Simulation summary

Formula & Space group & Method & Calculated largest spacing between adjacent energy levels near the Fermi level [eV] & Calculated HOMO-LUMO gap [eV] \\
\hline
ZnAuRbS$_2$ & #67 & DFT (PBEsol) & 1.660 & 1.660 \\